Calculated properties

With BLYP, we obtain for the (0 1 0) surface plane of Cu<sub>2</sub>NiPt (Cm, No. 8) (4.0 Å film) (remark: doubtful: it includes the strain energy of another functional's geometry) a surface energy of 1.5 J/m².

With PET-MAD-S 1.6 (machine-learned potential), we obtain for the (11-20) surface of In4AlP5 (R3m) (8.2 Å film) a surface energy of 0.7 J/m².

With DFT (PBEsol), we obtain for the (0 0 1) surface plane of Pd<sub>4</sub>Se (P-42<sub>1</sub>c, No. 114) (5.6 Å film) a surface energy of 1.3 J/m².

Calculations on the (110) surface of MgCuSn (F-43m) (6.5 Å film) with DFT-LDA (remark: doubtful: it includes the strain energy of another functional's geometry) yield a surface energy of 1.1 J/m².

Calculations on the (0 1 0) surface plane of ordered WGe<sub>0.5</sub>Si<sub>1.5</sub> (Amm2, No. 38) (9.2 Å film) with PBE+rVV10L (remark: doubtful: it includes the strain energy of another functional's geometry) yield a surface energy of 2.4 J/m².

Calculations on the (10-10) surface plane of NbTiBa<sub>2</sub>S<sub>6</sub> (P-3m1, No. 164) (11.5 Å film) with MACE-MPA-0 (machine-learned potential) yield a surface energy of 0.2 J/m².

With DFT (PBE), we obtain for the (110) surface of VTaC2 (P4/mmm) (6.5 Å film) a surface energy of 1.4 J/m².

With EAM (force field), we obtain for the (11-20) surface plane of Al<sub>7</sub>Cu (R-3m, No. 166) (7.1 Å film) a surface energy of 1.1 J/m².

Calculations on the (0 0 1) surface plane of β-Na<sub>3</sub>SbS<sub>4</sub> (14.2 Å film) with r2SCAN meta-GGA yield a surface energy of 0.3 J/m².

Calculations on the (100) surface of ScNi2Si2 (I4/mmm) (5.7 Å film) with PET-OMat-S (machine-learned potential) yield a surface energy of 1.8 J/m².

Calculations on the (10-11) surface plane of SnInAu (R-3m, No. 166) (8.0 Å film) with PET-OMAD-S (machine-learned potential) yield a surface energy of 0.7 J/m².

With DFT-LDA, we obtain for the (1 1 0) surface plane of SnHgTi<sub>2</sub> (Pmmm, No. 47) (7.3 Å film) (remark: doubtful: it includes the strain energy of another functional's geometry) a surface energy of 1.4 J/m².

With DFT-LDA, we obtain for the (0001) surface plane of corundum-type In<sub>2</sub>O<sub>3</sub> (9.8 Å film) (remark: doubtful: it includes the strain energy of another functional's geometry) a surface energy of 1.3 J/m².

With DFT (PBE), we obtain for the (11-20) surface plane of WRuN<sub>2</sub> (P3m1, No. 156) (8.5 Å film) (remark: doubtful: it includes the strain energy of another functional's geometry) a surface energy of 1.2 J/m².

Calculations on the (1 1 0) surface plane of B1 LiCl (3.6 Å film) with SevenNet-0 (machine-learned potential) yield a surface energy of 0.2 J/m².

Calculations on the (11-20) surface plane of GaBAsSb (R3m, No. 160) (3.8 Å film) with DFT-LDA yield a surface energy of 0.8 J/m².

Calculations on the (010) surface of SnS (Pnma) (8.0 Å film) with revTPSS (remark: doubtful: it includes the strain energy of another functional's geometry) yield a surface energy of 0.4 J/m².

With DFT (PBE), we obtain for the (0 1 0) surface plane of MoSi<sub>2</sub>C<sub>3</sub> (Imm2, No. 44) (19.3 Å film) a surface energy of 1.5 J/m².

With MACE-MPA-0 (machine-learned potential), we obtain for the (0 1 0) surface plane of YLaO<sub>3</sub> (P2<sub>1</sub>/m, No. 11) (5.6 Å film) a surface energy of 1.2 J/m².

With r2SCAN meta-GGA, we obtain for the (0 0 1) surface plane of alpha-VSr<sub>2</sub>O<sub>4</sub> (I4/mmm, No. 139) (12.6 Å film) a surface energy of 0.7 J/m².

Calculations on the (1 0 0) surface plane of AlSc<sub>5</sub>N<sub>6</sub> (C2/m, No. 12) (6.6 Å film) with DFT (PBEsol) yield a surface energy of 1.2 J/m².

Calculations on the (10-10) surface plane of ordered CdS<sub>0.5</sub>Se<sub>0.5</sub> (P6<sub>3</sub>mc, No. 186) (3.7 Å film) with PET-OMAD-S (machine-learned potential) yield a surface energy of 0.3 J/m².

With DFT (PBEsol), we obtain for the (010) surface of TiVO4 (Cmmm) (9.9 Å film) (remark: doubtful: it includes the strain energy of another functional's geometry) a surface energy of 0.6 J/m².

Calculations on the (10-11) surface plane of ilmenite-type NbLiO<sub>3</sub> (R-3, No. 148) (8.7 Å film) with DFT (PBE) yield a surface energy of 0.6 J/m².